DFT results

With DFT-LDA, we obtain for the half-Heusler ScNiSb(110) surface in F-43m, cubic (slab thickness = 10.7 Å) an EA of 3.79 eV. Calculations on a (10-10) film of Sc2InN (about 14 Å thick (on the ordered crystal's own axes)) with HISS yield a WF of 3.43 eV. Calculations on the rhombohedral Hf2AsP(11-20) surface in R3m, rhombohedral (slab thickness = 7.3 Å) with r2SCAN meta-GGA yield a surface energy σ of 1.82 J/m^2. With HSE06+D3(BJ), we obtain for a neutral F interstitial in KSnFBr2 in P21/m (30-atom cell, from the pure elements) (remark: doubtful: it includes the strain energy of another functional's geometry) a defect formation energy of -1.53 eV. Calculations on rhombohedral SrPd2In in R-3m, rhombohedral with r2SCAN meta-GGA (remark: doubtful) yield an average Fermi velocity of 6.991 10⁵ m/s. Calculations on a neutral Zn-on-Al antisite in Y2ZnAl in Fm-3m (32-atom cell) with SG4 yield an average DOS within approximately ±0.4 eV of the Fermi level of 0.689 states/eV per atom. Calculations on Ta2VW3 in P4/mmm with PET-OMat-S (machine-learned potential) yield a lowest optical phonon frequency at Γ (imaginary shown as negative) of 63.93 cm-1. With BEEF-vdW, we obtain for Fe substituting for Zn (site 1 of 3) in Hg2Zn3Se5 in Cm (1 in 9) a substitution energy of 1.37 eV.